First-principles data

| Compound | Space group | Method | √⟨u²⟩ per Cartesian component for Ho at 0 K [Å] | √⟨u²⟩ per Cartesian component for O at 0 K [Å] | √⟨u²⟩ per Cartesian component for Se at 0 K [Å] |
|---|---|---|---|---|---|
| Ho₂O₂Se | #164 | r2SCAN meta-GGA | 0.030 | 0.053 | 0.038 |